{"formula": "MnRh6SiAs3", "sg": "P-6m2", "case": "neutral As-on-Rh antisite (4-fold site), 33-atom cell", "xc": "DFT (r2SCAN)", "mean radial displacement of the defect's first coordination shell (positive outward) [Å]": 0.139, "maximum atomic displacement in the host lattice [Å]": 0.192}
{"formula": "tetragonal intermetallic ZrTiPd", "sg": "P4/mmm", "case": "neutral missing zirconium atom, 54-atom cell", "xc": "DFT (r2SCAN)", "mean radial displacement of the defect's first coordination shell (positive outward) [Å]": -0.019, "maximum atomic displacement in the host lattice [Å]": 0.126}
{"formula": "monoclinic InGa3As2Sb2", "sg": "C2", "case": "neutral indium antisite on the arsenic site, 32-atom cell", "xc": "DFT (r2SCAN)", "mean radial displacement of the defect's first coordination shell (positive outward) [Å]": 0.122, "maximum atomic displacement in the host lattice [Å]": 0.194}
{"formula": "hexagonal intermetallic PdAg", "sg": "P-6m2", "case": "neutral silver antisite on the palladium site, 36-atom cell", "xc": "DFT (r2SCAN)", "mean radial displacement of the defect's first coordination shell (positive outward) [Å]": 0.015, "maximum atomic displacement in the host lattice [Å]": 0.016}
{"formula": "trigonal potassium sodium tantalum oxide K2NaTa3O9", "sg": "P-3m1", "case": "neutral missing tantalum atom (site 1 of 2), 45-atom cell", "xc": "DFT (r2SCAN)", "mean radial displacement of the defect's first coordination shell (positive outward) [Å]": 0.363, "maximum atomic displacement in the host lattice [Å]": 1.138}
{"formula": "orthorhombic hafnium cobalt silicide HfCoSi", "sg": "Pnma", "case": "neutral cobalt antisite on the silicon site, 24-atom cell", "xc": "DFT (r2SCAN)", "mean radial displacement of the defect's first coordination shell (positive outward) [Å]": -0.034, "maximum atomic displacement in the host lattice [Å]": 0.136}
{"formula": "rhombohedral Al3B2P3As2", "sg": "R3m", "case": "neutral arsenic antisite on the aluminum site (next to 3 As and 1 P), 70-atom cell", "xc": "DFT (r2SCAN)", "mean radial displacement of the defect's first coordination shell (positive outward) [Å]": 0.144, "maximum atomic displacement in the host lattice [Å]": 0.424}
{"formula": "orthorhombic nickel titanium oxide NiTi2O5", "sg": "Cmcm", "case": "neutral missing oxygen atom (next to 1 Ni and 2 Ti), 48-atom cell", "xc": "DFT (r2SCAN)", "mean radial displacement of the defect's first coordination shell (positive outward) [Å]": 0.063, "maximum atomic displacement in the host lattice [Å]": 0.263}
{"formula": "tetragonal vanadium ruthenium molybdenum oxide VRuMo2O10", "sg": "P4", "case": "neutral missing oxygen atom (next to 2 Ru), 28-atom cell", "xc": "DFT-PBEsol", "mean radial displacement of the defect's first coordination shell (positive outward) [Å]": 0.044, "maximum atomic displacement in the host lattice [Å]": 0.105}
{"formula": "Sc2Zn2O5", "sg": "P-3m1", "case": "neutral O vacancy (next to 3 Sc and 3 Zn), 36-atom cell", "xc": "DFT (r2SCAN)", "mean radial displacement of the defect's first coordination shell (positive outward) [Å]": -0.049, "maximum atomic displacement in the host lattice [Å]": 0.784}
{"formula": "tetragonal yttrium iridium germanide YIr4Ge6", "sg": "I-42m", "case": "neutral missing germanium atom (site 1 of 2), 33-atom cell", "xc": "DFT (r2SCAN)", "mean radial displacement of the defect's first coordination shell (positive outward) [Å]": 0.120, "maximum atomic displacement in the host lattice [Å]": 0.344}
{"formula": "tetragonal intermetallic Zr2CoZn", "sg": "P4/mmm", "case": "neutral zinc antisite on the cobalt site, 32-atom cell", "xc": "DFT (r2SCAN)", "mean radial displacement of the defect's first coordination shell (positive outward) [Å]": 0.042, "maximum atomic displacement in the host lattice [Å]": 0.055}